First-principles data

HSE06 + Boltzmann transport with a constant mean free path gives LaRu2Al2B [P4/mmm] (r²SCAN geometry) (remark: the same calculation in r2SCAN missed its lab check) an apparent carrier concentration from the magnitude of the mean Hall coefficient at 295 K of 1.09 ×10²² cm⁻³ and a Hall mobility per nm of mean free path at 295 K of 2.53 cm² V⁻¹ s⁻¹.

PBEsol + Boltzmann transport with a constant mean free path predicts that Hf2Ni3Si4 [Cmce] (relaxed using the r2SCAN functional, a the shortest axis and b the longest) (remark: the same calculation in r2SCAN missed its lab check; so anisotropic that a polycrystal's value can lie far from the mean) has an apparent carrier concentration from the magnitude of the mean Hall coefficient at 295 K of 2.54 ×10²² cm⁻³ and a Hall mobility per nm of mean free path at 295 K of 1.21 cm² V⁻¹ s⁻¹.

HSE06 + Boltzmann transport with a constant mean free path predicts that Ag3Sb [Pmmn] (r2SCAN structure, axes a < c < b) (remark: the same calculation in r2SCAN missed its lab check) has an apparent carrier concentration from the magnitude of the mean Hall coefficient at 295 K of 1.18 ×10²² cm⁻³ and a Hall mobility per nm of mean free path at 295 K of 1.52 cm² V⁻¹ s⁻¹.

LAK + Boltzmann transport with a constant mean free path predicts that Pd3Pb2As [Cmc21] (structure relaxed with r2SCAN, axes chosen so that a > b > c) (remark: the same calculation in r2SCAN missed its lab check) has an apparent carrier concentration from the magnitude of the mean Hall coefficient at 295 K of 2.13 ×10²² cm⁻³ and a Hall mobility per nm of mean free path at 295 K of 1.22 cm² V⁻¹ s⁻¹.

HSE06 + Boltzmann transport with a constant mean free path predicts that NiTe [R-3m] (r2SCAN structure) (remark: the same calculation in r2SCAN missed its lab check; without dispersion, so weakly bound layers or chains may lie too far apart) has an apparent carrier concentration from the magnitude of the mean Hall coefficient at 295 K of 3.37 ×10²² cm⁻³ and a Hall mobility per nm of mean free path at 295 K of 1.61 cm² V⁻¹ s⁻¹.

PBEsol + Boltzmann transport with a constant mean free path gives ReGa3 [P42/mnm] (r2SCAN structure) (remark: the same calculation in r2SCAN missed its lab check) an apparent carrier concentration from the magnitude of the mean Hall coefficient at 295 K of 1.82 ×10²² cm⁻³ and a Hall mobility per nm of mean free path at 295 K of 1.10 cm² V⁻¹ s⁻¹.

HSE06 + Boltzmann transport with a constant mean free path predicts that Zr5CSb3 [P63/mcm] (r²SCAN geometry) (remark: the same calculation in r2SCAN missed its lab check) has an apparent carrier concentration from the magnitude of the mean Hall coefficient at 295 K of 0.641 ×10²² cm⁻³ and a Hall mobility per nm of mean free path at 295 K of 3.53 cm² V⁻¹ s⁻¹.

r2SCAN + Boltzmann transport with a constant mean free path predicts that hcp Re [P63/mmc] (r²SCAN geometry) (remark: this method missed its lab check; the lattice has imaginary phonons at 295 K in one or more functionals) has an apparent carrier concentration from the magnitude of the mean Hall coefficient at 295 K of 12.6 ×10²² cm⁻³ and a Hall mobility per nm of mean free path at 295 K of 0.821 cm² V⁻¹ s⁻¹.